Computed values

Crystal & Symmetry & Case & Method & Remark & Surface energy [J/m²] & lab value \\
\hline
In2GaSb3 & Imm2 & (100) surface, 9.0 Å film & AM05 & doubtful: it includes the strain energy of another functional's geometry & 0.42 & - \\
orthorhombic CGe$_{2}$Si$_{2}$Sn & Imm2 & (100) slab, 7.2 Å thick film & PBEsol & - & 0.84 & - \\
trigonal CrMnTe$_{2}$ & P-3m1 & (10-10) slab, 3.5 Å thick film & PBE & doubtful: it includes the strain energy of another functional's geometry & 0.45 & - \\
YSc2N3 & Immm & (010) surface, 4.6 Å film & PBEsol & - & 1.15 & - \\
wurtzite zinc monosulfide & P6$_{3}$mc & (10-10) slab, 6.6 Å thick film & PBE & doubtful: it includes the strain energy of another functional's geometry & 0.37 & - \\
monoclinic Au$_{5}$Li$_{2}$ & C2/m & (110) slab, 8.0 Å thick film & PW91 & doubtful: it includes the strain energy of another functional's geometry & 0.90 & - \\
tetragonal strontium hafnium oxide & I4/mcm & (100) slab, 5.7 Å thick film & SevenNet-0 (machine-learned potential) & - & 0.96 & - \\
orthorhombic platinum digermanide & Pnnm & (001) slab, 11.7 Å thick film & RPBE & doubtful: it includes the strain energy of another functional's geometry & 0.89 & - \\
orthorhombic AuPtSn$_{8}$ & C222 & (010) slab, 11.8 Å thick film & PBE & - & 0.31 & - \\
monoclinic chromous fluoride & P2$_{1}$/c & (001) slab, 7.1 Å thick film & PBEsol & - & 0.89 & - \\
rock-salt ScN & Fm-3m & (110) surface, 6.3 Å film & RPBE & doubtful: it includes the strain energy of another functional's geometry & 2.46 & - \\
Rb4HCl3 & P4/mmm & (110) surface, 6.5 Å film & PET-MAD-S 1.6 (machine-learned potential) & - & 0.13 & - \\
rutile (titanium(IV) oxide) & - & (100) slab, 4.6 Å thick film & optB86b-vdW & doubtful: it includes the strain energy of another functional's geometry & 0.97 & TiO2 (rutile, P42/mnm): mean surface energy = 2.2 J/m² (surface enthalpy) \\
orthorhombic Nb$_{2}$O$_{8}$TaW & Cmm2 & (010) slab, 10.5 Å thick film & PBE & doubtful: it includes the strain energy of another functional's geometry & 1.26 & - \\
trigonal HfN$_{3}$TiV & P3m1 & (11-20) slab, 6.1 Å thick film & r2SCAN+rVV10 & doubtful: it includes the strain energy of another functional's geometry & 2.92 & - \\
NiAs-type BiRh & P6$_{3}$/mmc & (10-10) slab, 3.6 Å thick film & SevenNet-l3i5 (machine-learned potential) & - & 0.73 & - \\
trigonal ordered AlAs$_{0.5}$Sb$_{0.5}$ & P3m1 & (11-20) slab, 12.5 Å thick film & PBEsol & - & 0.57 & - \\
orthorhombic diindium trioxide & Pbcn & (010) slab, 8.4 Å thick film & PBE & - & 1.23 & - \\
trigonal tin(IV) oxide & P3$_{2}$21 & (0001) slab, 10.6 Å thick film & MACE-MPA-0 (machine-learned potential) & - & 0.35 & - \\
SrPtSi & P213 & (001) surface, 9.7 Å film & PBEsol & - & 1.29 & - \\
InGa2P3 & Cmc21 & (110) surface, 3.9 Å film & r²SCAN & - & 0.59 & - \\
hexagonal LaY & P-6m2 & (11-20) slab, 7.2 Å thick film & SevenNet-l3i5 (machine-learned potential) & - & 0.52 & - \\
tetragonal MgPb & P4/mmm & (110) slab, 7.8 Å thick film & LDA & - & 0.56 & - \\
NiB & Cmcm & (100) surface, 7.2 Å film & BLYP & doubtful: it includes the strain energy of another functional's geometry & 1.57 & - \\
rhombohedral C$_{2}$NbSc & R-3m & (11-20) slab, 4.8 Å thick film & PET-MAD-S 1.6 (machine-learned potential) & - & 3.27 & - \\
orthorhombic BaCsI$_{3}$ & Pnma & (010) slab, 10.5 Å thick film & PBEsol & - & 0.19 & - \\
monoclinic zinc tin trioxide & C2/m & (001) slab, 12.0 Å thick film & SevenNet-0 (machine-learned potential) & - & 0.55 & - \\
tetragonal platinous sulfide & - & (101) slab, 18.3 Å thick film & RPBE & doubtful: it includes the strain energy of another functional's geometry & 0.61 & - \\
Heusler LuCu2In & Fm-3m & (110) surface, 7.0 Å film & PET-OMat-S (machine-learned potential) & - & 1.16 & - \\
orthorhombic GeNiPtSi & Pmc2$_{1}$ & (010) slab, 5.9 Å thick film & PET-OMat-S (machine-learned potential) & - & 1.51 & - \\
orthorhombic BaCa$_{2}$F$_{6}$ & Immm & (010) slab, 8.7 Å thick film & PBE & - & 0.82 & - \\
cubic HfNiSi & F-43m & (110) slab, 10.1 Å thick film & PW91 & doubtful: it includes the strain energy of another functional's geometry & 2.45 & - \\